First-principles data

Task: estimate the DD-RSH-CAM result for the Rh_Hf defect in ordered Hf0.5Zr0.5O2 (space group No. 4) (ordered alloy).
Answer: d_min(Rh–O), q = +3 1.91 Å, rhodium displacement from the lattice site in the +3 charge state 0.19 Å, d_min(Rh–O), q = +2 1.86 Å, rhodium displacement from the lattice site in the +2 charge state 0.37 Å, d_min(Rh–O), q = +1 1.87 Å and rhodium displacement from the lattice site in the +1 charge state 0.34 Å

Q: What does DFT (r2SCAN) give for an ordered alloy with Se on 1 of 16 Ge sites in Ge (space group Fd-3m) (neutral Ge15Se cell of symmetry F-43m, in shear on (111) along [11-2], other stresses relaxed)?
A: The stored elastic energy under 21% shear deformation is 56.7 meV per atom, the stored elastic energy under 24.5% shear deformation is 75.8 meV per atom, the stored elastic energy under 28% shear deformation is 97.4 meV per atom, the stored elastic energy under 31.5% shear deformation is 120.6 meV per atom, the stored elastic energy under 35% shear deformation is 144.9 meV per atom and the stored elastic energy under 35.9% shear deformation is 151.2 meV per atom.

Task: estimate the DD-PBE0 on HSE06 geometries result for interstitial Ni in α-Al2O3 (space group R-3c) (charge +1, spin 1/2, about Ci symmetry, nucleus: O with 4 Al at 1.87 to 2.04 Å and 1 Ni at 2.13 Å, 2.13 Å from the atom with the most spin, mean of 2 alike).
Answer: ¹⁷O isotropic hyperfine coupling constant 6.32 MHz, uniaxial hyperfine constant b of the oxygen-17 nucleus (A∥ = a + 2b) -0.74 MHz, ¹⁷O quadrupolar coupling constant CQ 1.92 MHz and N↑ − N↓ in the atom's Voronoi cell -0.006 electrons

Task: estimate the DFT (r2SCAN) result for an unsupported (001) film with a thickness of 2.98 nm, made of orthorhombic TiSi2 (space group No. 70) (axes chosen so that a < b < c, slab of 14 atomic layers, ordered F overlayer adsorbed on top at a coverage of 5.1 nm⁻², at 300 K, current in the [1-10] direction, from atomic-sphere projections).
Answer: relative contribution of atomic layer 12 from the top (titanium and silicon) to the ballistic conductance 6.4 %, relative contribution of atomic layer 13 from the top (titanium and silicon) to the ballistic conductance 5.9 % and relative contribution of atomic layer 14 from the top (titanium and silicon) to the ballistic conductance 10.5 %

Task: estimate the rev-vdW-DF2 result for a parallel bilayer of GaSe-type AlSe on SnS2 midway between AbC AbbA and AbC BccB stacking (sites labeled bottom to top, uppercase for anions and lowercase for cations, strained to the same lattice parameter) (remark: not checked against measurements).
Answer: out-of-plane potential difference (top minus bottom, in vacuum) 132.6 mV

Task: estimate the DFT (r2SCAN) result for H_i–V_S in 2H-MoS2 (2H polytype, at the measured lattice, charge +1, C3v symmetry, atom: the defect's H, with 3 Mo as neighbours).
Answer: largest eigenvalue of the on-site force-constant matrix (all other atoms held fixed) 4.11 eV/Å², on-site IFC (intermediate axis, other atoms fixed) 2.25 eV/Å², smallest eigenvalue of the on-site force-constant matrix with all other atoms held fixed 2.20 eV/Å² and harmonic zero-point energy difference (H minus D) 47 meV

Task: estimate the r2SCAN with a full core hole result for an O atom (neighbours Zn at 2.01 Å (which has 4 O), Zn at 2.04 Å (5 O), In at 2.12 Å (5 O), In at 2.15 Å (5 O); 2.12 Å from the defect) at an O vacancy (charge +2; the missing O was bonded to 1 In, 1 Ga and 2 Zn; nearest metals Zn at 1.8 Å, In at 2.1 Å, Zn at 2.5 Å, Ga at 2.7 Å and Zn at 3.1 Å) in a-InGaZnO (In:Ga:Zn = 2:1:3) (broadening width 1 eV, energies corrected to reproduce the experimental peak in ZnO) (remark: such values missed their lab check; a learned potential made the glass; includes a lasting rearrangement of the glass).
Answer: position of the 5th of 5 absorption peaks at the O K edge 545.9 eV

Q: What does hybrid DFT (HSE06) give for Sn_Si–Hf_Si in low quartz (SiO2) (charge -1, spin 1/2, about C1 symmetry, nucleus: O with 1 Si at 1.59 Å and 1 Sn at 2.06 Å, 2.06 Å from the atom with the most spin) (remark: a lower, rearranged state exists)?
A: The p-orbital spin population in the atom's PAW sphere is 0.142 electrons.

Q: What does r2SCAN+rVV10//rev-vdW-DF2 give for the reaction SiHCl3* → SiCl3* + H* on Sc/Si-terminated ScSi(010) (axes c < a < b) (remark: the same calculation in rev-vdW-DF2 missed its lab check; the path may rise further; it probably has a faster way to split; only an estimate, as no saddle converged; a reactant or product has no intact minimum; further bonds break past the saddle)?
A: The ETS − E(gas-phase reactant) is -2.84 eV.

Q: What does one-shot HSE06 on r2SCAN+rVV10 orbitals and geometries give for a substrate-free film of 10 cation planes cut parallel to (110) from a halite-type ZnO crystal (Fm-3m) (cell: 2×2, cell area: 51 Å², H2O uptake: 5 per face per cell) (remark: not checked against measurements; some molecules are loosely bound and turn easily; sensitive to the arrangement of H; the k-mesh can miss a band edge)?
A: The ionisation energy (mean of both faces) is 6.34 eV, the χ (mean of both faces) is 3.15 eV and the calculated energy band gap (counting any surface states) is 3.20 eV.

Task: estimate the r2SCAN on HSE06 geometries result for a Tc atom occupying a Hf lattice site in m-HfO2 (charge -2, spin 1/2, about C1 symmetry, nucleus: O with 3 Hf at 2.10 to 2.19 Å and 1 Tc at 2.33 Å, 2.33 Å from the atom with the most spin).
Answer: ¹⁷O quadrupolar coupling constant CQ -1.00 MHz and N↑ − N↓ in the atom's Voronoi cell 0.010 electrons

Q: What does transition-state theory on PBEsol with r2SCAN+rVV10's prefactor give for a single Ni adatom at a B step (with a triangular microfacet) of Al(111) (remark: the same calculation in r2SCAN+rVV10 missed its lab check on barriers; the adatom is metastable, as it's lower once it enters or rearranges the surface; the prefactor is assumed, and may be tenfold off; only a scale, as the barrier is under 3 kT)?
A: The single-path rate of adatom descent at the step via atomic exchange at 25 °C is 2.7e+12 s⁻¹, the single-path rate of adatom descent at the step via atomic exchange at 100 °C is 2.8e+12 s⁻¹, the single-path rate of adatom descent at the step via atomic exchange at 250 °C is 3e+12 s⁻¹ and the single-path rate of adatom descent at the step via atomic exchange at 400 °C is 3.1e+12 s⁻¹.

Q: What does hybrid DFT (HSE06) give for Se on N's site in β-Si3N4 (space group P63/m) (charge +2, spin 1/2, on the N site with 3 Si at a mean 1.73 Å, about C3h symmetry, nucleus: Si with 4 N at 1.72 to 1.78 Å, 3.39 Å from the atom with the most spin, mean of 6 alike)?
A: The N↑ − N↓ in the atom's Voronoi cell is 0.000 electrons, the spin-up minus spin-down s occupation in the atom's PAW sphere is -0.001 electrons, the p-orbital spin population in the atom's PAW sphere is -0.001 electrons and the Nd↑ − Nd↓ in the atom's PAW sphere is 0.001 electrons.

Task: estimate the PBEsol ΔSCF on r2SCAN+rVV10 geometries result for a C atom (bonded to 3 H and C) of intact adsorbed EtOH on buckled-dimer Si0.5Ge0.5(100)p(2×2) surface without adsorbates (at a coverage of 0.82/nm²) (remark: not checked against measurements; one random arrangement of the alloy).
Answer: C 1s core-level shift relative to C bonded to 3 H and C in gas-phase EtOH -0.11 eV

Task: estimate the harmonic transition-state theory on r2SCAN+rVV10//rev-vdW-DF2 result for the reaction (Cp)* → cyclo[CCHCHCHCH]* + H* on Si-terminated NiSi2(111) precovered with 7.8 O per nm² (A = 1.15 nm²) (remark: the same calculation in rev-vdW-DF2 missed its lab check on clean surfaces' barriers; the surface itself rearranges; the layer rearranges into a lower form than its reference; the layer has a lower arrangement that the search missed; counts from the reactant's rearranged layer; the search may have missed a lower arrangement of the layer; may include a further rebuilding of the surface; may be too fast, as any rise to the separated fragments isn't counted).
Answer: log10 of the forward rate constant in s⁻¹ at 200 °C -3.6, log10 of the forward rate constant in s⁻¹ at 300 °C -0.6 and log10 of the forward rate constant in s⁻¹ at 400 °C 1.5

Task: estimate the transition-state theory on RPBE//r2SCAN+rVV10 result for the reaction NH3(g) → NH2* + H* (dissociative adsorption; NH2 goes to the Ga atom and H to the N atom) at two top atoms that face each other across a trough (bare Ga and bare N) on clean GaN(10-10) (1.32 nm² cell) (remark: r2SCAN+rVV10 missed its lab check on barriers).
Answer: log10 of the rate coefficient in s⁻¹ for crossing the barrier out of the adsorbed state at 700 °C 12.4